Calculated properties

With r2SCAN, we obtain for a vacancy on the Si site near the interface of the Hf₀.₅Zr₀.₅O₂/SiO₂ layers on Si(001) (7.2 Å into the Si from interface 1, the upper (001) face of Si against SiO2, at a site bonded to 4 Si, Fermi level at the VBM of Si, against Si) (remark: one site in one model; a nearby site is lower; a lower state of another sort isn't counted; not checked against measurements) a formation energy (charge +2) of 4.16 eV, a formation energy (charge +1) of 3.87 eV and a formation energy (charge 0) of 3.96 eV.
Calculations on Cl on O's site in amorphous In-Ga-Zn oxide (In:Ga:Zn = 4:2:3) (at an O site originally bonded to In at 2.05 Å, In at 2.10 Å, In at 2.11 Å, Fermi level at the conduction band minimum, against ½Cl2 and ½O2) with HSE06 (relaxed in HSE06) (remark: a learned potential made the glass; not checked against measurements; one site in one model; includes a lasting rearrangement of the glass) yield a formation energy (charge +1) of 1.44 eV.
With HSE06, we obtain for an In vacancy near the interface of pseudomorphic In0.5Ga0.5As on InP(001) (6.7 Å into the InP from interface 1, at a site bonded to 4 P, Fermi level at the VBM of In0.5Ga0.5As, against tetragonal In) (remark: one site in one model; a hybrid's energy for a metal is a doubtful reference; not checked against measurements) a formation energy (charge -2) of 5.01 eV and a formation energy (charge -3) of 5.49 eV.
Calculations on Cu(cyclo[CH2CH2CHCHCH2CHCHCH]) adsorbed on Al/Cu-terminated θ-CuAl2(101) with RPBE//rev-vdW-DF2 (remark: the same calculation in rev-vdW-DF2 missed its lab check) yield a formation energy (against Cu(s), CH4(g) and H2(g)) of 9.96 eV.
With optB88-vdW//rev-vdW-DF2, we obtain for Hf(HN(CH3)2)(N(CH3)2)2N adsorbed on Hf/N-terminated HfN(100) (remark: the same calculation in rev-vdW-DF2 missed its lab check) a formation energy (against Hf(s), CH4(g), NH3(g) and H2(g)) of -0.15 eV.
Calculations on incoming O atom adsorbed on Mo(110) with 3.6 PF₃ per nm² already on the surface (1.12 nm² cell) with RPBE//rev-vdW-DF2 (remark: the same calculation in rev-vdW-DF2 missed its lab check on clean surfaces) yield a formation energy (against H2O(g) and H2(g)) of -1.46 eV and a change in adsorption energy from the clean surface (positive if weaker) of -0.06 eV.
Calculations on atomic Al adsorbed on Al/Ir-terminated IrAl(110) precovered with 3.9 Al per nm² (1.02 nm² cell) with RPBE//rev-vdW-DF2 (remark: the same calculation in rev-vdW-DF2 missed its lab check on clean surfaces) yield a formation energy (against Al(s)) of -0.16 eV and a change in adsorption energy from the clean surface (positive if weaker) of 0.51 eV.
With r2SCAN+rVV10//rev-vdW-DF2, we obtain for SiH3SiHSiH3 adsorbed on Si-terminated PtSi(011) (axes b < a < c) precovered with 3.8 CH3 per nm² (1.58 nm² cell) (remark: the same calculation in rev-vdW-DF2 missed its lab check on clean surfaces) a formation energy (against SiH4(g) and H2(g)) of -1.18 eV and a change in adsorption energy from the clean surface (positive if weaker) of 0.10 eV.